* Ac$_{2}$FeLiO$_{6}$ (No. 225): r²SCAN+U average Bader volume of Li 2.7 Å3, average Bader volume of Fe 6.0 Å3, average Bader volume of Ac 19.4 Å3, average Bader volume of O 11.8 Å3
* AuSe$_{2}$Te$_{3}$Y$_{6}$ (No. 12): r²SCAN+rVV10 λ$_{dip}$ (reflectance) 420 nm, reflectivity at the bottom of the spectral dip 23 %
* C$_{10}$H$_{12}$N$_{4}$OS (No. 2): r²SCAN+rVV10 stiffness coefficient c$_{44}$ 14.8 GPa, stiffness coefficient c$_{55}$ 9.0 GPa, stiffness coefficient c$_{66}$ 12.6 GPa, stiffness coefficient c$_{14}$ 0.3 GPa, stiffness coefficient c$_{15}$ -3.7 GPa, stiffness coefficient c$_{16}$ 2.3 GPa
* Ga$_{2}$H$_{2}$Sr (No. 164): r²SCAN size of the Ga NMR quadrupolar coupling C$_{Q}$ 19.3 MHz, highest ν$_{NQR}$(Ga) 9.66 MHz, main component V$_{zz}$ of the EFG tensor at H 0.59 ×10²¹ V/m², asymmetry parameter of the electric field gradient at H 0.00, size of the H NMR quadrupolar coupling C$_{Q}$ 0.041 MHz, highest ν$_{NQR}$(H) 0.030 MHz
* Ge$_{6}$Rh$_{7}$Zr$_{4}$ (No. 229): r²SCAN ε$_{2}$^inter(0.5 eV) 4.6, ε$_{2}$^inter(0.75 eV) 22, ε$_{2}$^inter(1 eV) 28, ε$_{2}$^inter(1.25 eV) 21, ε$_{2}$^inter(1.5 eV) 27, ε$_{2}$^inter(2 eV) 22
* SbSnTi (No. 70): r²SCAN main component V$_{zz}$ of the EFG tensor at Ti -4.04 ×10²¹ V/m², asymmetry parameter of the electric field gradient at Ti 0.31, size of the Ti NMR quadrupolar coupling C$_{Q}$ 24.1 MHz, highest ν$_{NQR}$(Ti) 5.12 MHz, main component V$_{zz}$ of the EFG tensor at Sn -30.2 ×10²¹ V/m², asymmetry parameter of the electric field gradient at Sn 0.38
* BaNdZn3GaO7 (P63mc): r²SCAN in-plane (ab) hole effective mass 2.1 m0
* Al$_{2}$O$_{3}$ (No. 1): r²SCAN m$_{h}$* (12° from a) 3.0 m0, hole effective mass m$_{h}$* at 12° from the b* axis 14 m0, hole effective mass at 9° from the c* axis 47 m0
* M'-EuO$_{4}$Ta: r²SCAN shifted to the HSE06 gap long-wavelength refractive index 2.02, clamped-ion dielectric permittivity ε(∞) 4.07, n(589 nm) 2.06, birefringence in the long-wavelength limit 0.104, birefringence value (Δn) at λ = 589 nm 0.111, Abbe coefficient 31
* LiS$_{3}$TlU (No. 63): r²SCAN shifted to the HSE06 gap refractive index n along [100] at λ = 589 nm 2.63, n$_{b}$(589 nm) 2.37, refractive index along the c axis at 589 nm 2.50
* Cl$_{3}$FK$_{2}$Ni (No. 71): r²SCAN+U effective hole mass parallel to b 1.4 m0, effective mass of holes in the c direction 2.2 m0, hole effective mass along a 11 m0
* BaBeUS4 (P21/m): r²SCAN m$_{e}$*[010] 2.5 m0, electron effective mass m* along a direction tilted 19° from the reciprocal axis a* 13 m0, electron effective mass at 19° from the c axis 49 m0
* C$_{10}$H$_{18}$Cu$_{2}$N$_{4}$O$_{10}$ (No. 2): r²SCAN+rVV10 compression modulus 26 GPa
* FeNbV (No. 74): r²SCAN ρ × λ (worst axis) 13.0 ×10⁻¹⁶ Ω m², degree of transport spin polarisation -27 %
* Zr4IrC2 (Cmcm): r²SCAN shear modulus μ 102 GPa, Young's modulus 257 GPa, Poisson's ratio σ 0.27, density 8.45 g/cc, bulk modulus (K) 183 GPa, Ranganathan–Ostoja-Starzewski anisotropy index 0.10
* B$_{2}$CrW$_{2}$ (No. 127): r²SCAN average partial charge on tungsten by Bader partitioning 0.75 e, average partial charge on chromium by Bader partitioning 0.60 e, average partial charge on boron by Bader partitioning -1.05 e